Mo(PO4)F in C2/m | r2SCAN+U | dE_g/dP: 28.4 meV/GPa | calculated dE_g/d ln V: -1.74 eV | calculated dE_g^dir/d ln V: -1.18 eV | logarithmic derivative of the magnetic moment with respect to volume: 0.00 | bulk modulus of elasticity: 61.4 GPa
Ni4Mo4O17(O2) in P1 | r2SCAN+U | dE_g/dP: -25.4 meV/GPa | calculated dE_g/d ln V: 1.23 eV | calculated dE_g^dir/d ln V: 1.22 eV | logarithmic derivative of the magnetic moment with respect to volume: 0.04 | bulk modulus of elasticity: 48.6 GPa
C12H12BiI3N2 in P-1 | r2SCAN+rVV10 | dE_g/dP: -314 meV/GPa | calculated dE_g/d ln V: 2.63 eV | calculated dE_g^dir/d ln V: 2.63 eV | bulk modulus of elasticity: 8.4 GPa
AuSbSe3 in C2/m | r2SCAN+rVV10 | dE_g/dP: -162 meV/GPa | calculated dE_g/d ln V: 3.97 eV | calculated dE_g^dir/d ln V: 1.94 eV | bulk modulus of elasticity: 24.6 GPa